amorphous In-Ga-Zn-O (In:Ga:Zn = 1:3:6), O atom (bonded to 3 Ga; 3.90 Å from the defect) at interstitial H (charge +1; as a hydroxyl; nearest metals Zn at 2.3 Å, Zn at 2.4 Å, Zn at 2.5 Å, Ga at 2.8 Å and Zn at 2.8 Å)
functional: r2SCAN
remark: not checked against measurements; a learned potential made the glass; without the cell's charged background, about 0.2 eV higher per unit of positive charge; with the core hole its sign may differ
initial-state O 1s binding-energy shift (relative to its element's mean in the defect-free film): 0.58 eV
initial-state O 1s binding-energy shift (relative to the same atom without the defect): 0.06 eV

amorphous In-Ga-Zn-O (In:Ga:Zn = 1:2:1), O atom (bonded to 1 Ga and 2 Zn; to 1 In, 1 Ga and 2 Zn without the defect; 2.48 Å from the defect) at an O vacancy (charge +2; the missing O was bonded to 2 In, 1 Ga and 1 Zn; nearest metals Ga at 2.1 Å, In at 2.3 Å, Zn at 2.6 Å, In at 3.1 Å and Zn at 3.3 Å)
functional: r2SCAN
remark: not checked against measurements; a learned potential made the glass; without the cell's charged background, about 0.2 eV higher per unit of positive charge; with the core hole its sign may differ
initial-state O 1s binding-energy shift (relative to its element's mean in the defect-free film): 0.01 eV
initial-state O 1s binding-energy shift (relative to the same atom without the defect): 0.22 eV

amorphous In-Ga-Zn oxide (In:Ga:Zn = 3:1:1), O atom (bonded to 2 In and 2 Zn; 3.06 Å from the defect) at interstitial H (charge -1; as H on metal; nearest metals In at 1.9 Å, In at 1.9 Å, Ga at 3.2 Å, Ga at 3.3 Å and Ga at 3.3 Å)
functional: r2SCAN
remark: not checked against measurements; a learned potential made the glass; usually not the lowest form at this charge; without the cell's charged background, about 0.2 eV higher per unit of positive charge; with the core hole its sign may differ
initial-state O 1s binding-energy shift (relative to its element's mean in the defect-free film): 0.12 eV
initial-state O 1s binding-energy shift (relative to the same atom without the defect): -0.05 eV

amorphous In-Zn oxide (In:Zn = 2:1), O atom (bonded to 2 In and 2 Zn; 2.85 Å from the defect) at an O vacancy (charge +2; the missing O was bonded to 3 In and 1 Zn; nearest metals In at 2.3 Å, In at 2.3 Å, In at 2.6 Å, Zn at 2.7 Å and In at 3.3 Å)
functional: r2SCAN
remark: not checked against measurements; a learned potential made the glass; includes a lasting rearrangement of the glass; without the cell's charged background, about 0.2 eV higher per unit of positive charge; with the core hole its sign may differ
initial-state O 1s binding-energy shift (relative to its element's mean in the defect-free film): 0.49 eV
initial-state O 1s binding-energy shift (relative to the same atom without the defect): 0.36 eV

amorphous phase of InGaZnO4 (270 K/ps quench), O vacancy (charge 0)
functional: r2SCAN
remark: not checked against measurements; a learned potential made the glass; with the core hole its sign may differ; some sites may ionize in a larger cell; some sites aren't minima in HSE06; some sites include a lasting rearrangement of the glass
initial-state O 1s binding-energy shift (averaged over the O within 4 Å of the defect, relative to the same atoms without it, mean over 32 sites): 0.02 eV
initial-state O 1s binding-energy shift (averaged over the O within 4 Å of the defect, relative to the same atoms without it, lowest of 32 sites): -0.35 eV
initial-state O 1s binding-energy shift (averaged over the O within 4 Å of the defect, relative to the same atoms without it, highest of 32 sites): 0.28 eV
scatter (1σ) of the initial-state O 1s binding-energy shift (among 32 sites, each averaged over the O within 4 Å of the defect, relative to the same atoms without it): 0.13 eV

amorphous In-Ga-Zn-O (In:Ga:Zn = 2:1:2), O atom (bonded to 3 In and 1 Zn; 3.29 Å from the defect) at two interstitial H from a split H2 (charge 0; as one H on metal and a hydroxyl; the metals nearest to either H are Zn at 1.6 Å, In at 2.7 Å, In at 2.8 Å, Zn at 2.8 Å and In at 3.1 Å)
functional: r2SCAN
remark: not checked against measurements; a learned potential made the glass; with the core hole its sign may differ
initial-state O 1s binding-energy shift (relative to its element's mean in the defect-free film): 0.20 eV
initial-state O 1s binding-energy shift (relative to the same atom without the defect): -0.23 eV

a-In-Zn-O (cation ratio In:Zn = 1:5), O atom (bonded to 1 In and 3 Zn; 3.57 Å from the defect) at an O vacancy holding one H (charge -1; as H on metal; the missing O was bonded to 2 In and 1 Zn; nearest metals In at 1.7 Å, Zn at 1.8 Å, In at 2.6 Å, Zn at 2.8 Å and In at 3.0 Å)
functional: r2SCAN
remark: not checked against measurements; a learned potential made the glass; it may ionize in a larger cell; metals trap two of the electrons, and in HSE06 such forms are almost never as stable as charge +1; without the cell's charged background, about 0.2 eV higher per unit of positive charge; with the core hole its sign may differ
initial-state O 1s binding-energy shift (relative to its element's mean in the defect-free film): 0.27 eV
initial-state O 1s binding-energy shift (relative to the same atom without the defect): -0.05 eV

a-In-Zn-O (cation ratio In:Zn = 1:3), O atom (bonded to 1 In and 3 Zn; 2.90 Å from the defect) at an O vacancy (charge 0; the missing O was bonded to 2 In and 1 Zn; nearest metals Zn at 1.2 Å, In at 1.9 Å, In at 2.1 Å, Zn at 3.2 Å and Zn at 3.4 Å)
functional: r2SCAN
remark: not checked against measurements; a learned potential made the glass; with the core hole its sign may differ
initial-state O 1s binding-energy shift (relative to its element's mean in the defect-free film): 0.13 eV
initial-state O 1s binding-energy shift (relative to the same atom without the defect): 0.09 eV

amorphous In-Ga-Zn oxide (In:Ga:Zn = 5:1:6), O atom (bonded to 2 In, 1 Ga and 1 Zn; 2.86 Å from the defect) at an O vacancy holding one H (charge +1; as H on metal; the missing O was bonded to 3 In and 1 Ga; nearest metals Ga at 1.7 Å, In at 2.4 Å, In at 2.4 Å, In at 2.8 Å and Zn at 3.5 Å)
functional: r2SCAN
remark: not checked against measurements; a learned potential made the glass; without the cell's charged background, about 0.2 eV higher per unit of positive charge; with the core hole its sign may differ
initial-state O 1s binding-energy shift (relative to its element's mean in the defect-free film): 0.08 eV
initial-state O 1s binding-energy shift (relative to the same atom without the defect): -0.09 eV

a-Ga-Zn-O (cation ratio Ga:Zn = 2:1), O atom (neighbours Ga at 1.92 Å (which has 4 O), Ga at 1.98 Å (3 O), Ga at 2.03 Å (5 O), Zn at 2.18 Å (4 O); 2.8 Å from the defect) at interstitial H (charge -1; as H on metal; nearest metals Ga at 1.5 Å, Ga at 3.3 Å, Zn at 3.3 Å, Ga at 3.3 Å and Ga at 3.4 Å)
functional: r2SCAN
remark: not checked against measurements; a learned potential made the glass; usually not the lowest form at this charge; includes a lasting rearrangement of the glass; without the cell's charged background, about 0.2 eV higher per unit of positive charge; with the core hole its sign may differ
initial-state O 1s binding-energy shift (relative to its element's mean in the defect-free film): 0.94 eV
initial-state O 1s binding-energy shift (relative to the same atom without the defect): 0.80 eV

In2O3 in the amorphous state, O atom (bonded to 4 In; 3.08 Å from the defect) at an O vacancy holding one H (charge +1; as H on metal; the missing O was bonded to 4 In; nearest metals In at 1.9 Å, In at 2.2 Å, In at 2.2 Å, In at 2.7 Å and In at 3.4 Å)
functional: r2SCAN
remark: not checked against measurements; a learned potential made the glass; without the cell's charged background, about 0.2 eV higher per unit of positive charge; with the core hole its sign may differ
initial-state O 1s binding-energy shift (relative to its element's mean in the defect-free film): 0.42 eV
initial-state O 1s binding-energy shift (relative to the same atom without the defect): 0.13 eV

amorphous In-Ga-Zn oxide (In:Ga:Zn = 2:3:1), O atom (bonded to 1 In, 2 Ga and 1 Zn; 3.95 Å from the defect) at interstitial H (charge -1; as a hydroxyl; nearest metals In at 2.6 Å, Ga at 2.8 Å, In at 2.9 Å, Ga at 3.0 Å and In at 3.1 Å)
functional: r2SCAN
remark: not checked against measurements; a learned potential made the glass; metals trap two of the electrons, and in HSE06 such forms are almost never as stable as charge +1; includes a lasting rearrangement of the glass; without the cell's charged background, about 0.2 eV higher per unit of positive charge; with the core hole its sign may differ
initial-state O 1s binding-energy shift (relative to its element's mean in the defect-free film): -0.01 eV
initial-state O 1s binding-energy shift (relative to the same atom without the defect): -0.02 eV